{"formula": "Ba2ZrSnO6", "sg": "Fm-3m", "xc": "CHGNet 0.3.0 (machine-learned potential)", "V/N [Å³ per atom]": 15.0}
{"formula": "mercuric oxide", "sg": "P3221", "case": "Mn at the Hg position, 1 in 12", "xc": "PBEsol+DMFT", "maximum dynamically screened moment of a d shell in the paramagnetic state [μB]": 4.743, "maximum instantaneous local moment of a d shell [μB]": 4.770}
{"formula": "Cs2NiH4", "sg": "I4/mmm", "xc": "HSE06", "V/N [Å³ per atom]": 23.5}
{"formula": "Zr2MnIr2CuAl2", "sg": "P-4m2", "case": "Pt substituting for Ir (site 1 of 2), 1 in 8", "xc": "SG4", "remark": "doubtful: it includes the strain energy of another functional's geometry", "substitution energy E_sub [eV]": -0.12}
{"formula": "Co2Pd2Ni5(100) slab", "sg": "C2/m", "case": "5.1 Å film", "xc": "HSE06", "computed energy gap [eV]": 0.00}
{"formula": "FeCu8(001) slab", "sg": "I4/mmm", "case": "7.1 Å film", "xc": "HSE06", "remark": "not the ground state", "work function φ [eV]": 4.29}
{"formula": "InGa6AlSb8", "sg": "P1", "case": "neutral In on the Sb site (site 5 of 8), 32-atom cell, from the pure elements", "xc": "HSE06", "remark": "doubtful: it includes the strain energy of another functional's geometry", "defect formation enthalpy ΔH_f [eV]": 1.81}
{"formula": "ZnHfN2(110) slab", "sg": "I-42d", "case": "9.9 Å film", "xc": "EV93", "ionisation energy [eV]": 3.42}